Task: estimate the SevenNet-0+D3(BJ) (machine-learned potential) result for Pb substituting for Li in LiNb3O8 (Cm) (1 in 4).
Answer: substitutional energy 2.0 eV

Task: estimate the HISS result for Mo on the Zr site (8-fold site) in hexagonal Ge4 Zr5 (P6₃/mcm, #193) (site fraction 1/20).
Answer: density of states within about 0.4 eV of the Fermi energy 0.305 states/eV per atom

Task: estimate the HSE06 result for a (101̄0)-oriented surface of rhombohedral As1 S1 Sc2 (R3̄m, #166) (10.8 Å thick layer).
Answer: electron work function 3.9 eV

Task: estimate the r2SCAN result for Al4Zr3O12 (R-3).
Answer: formation enthalpy -3.5 eV/atom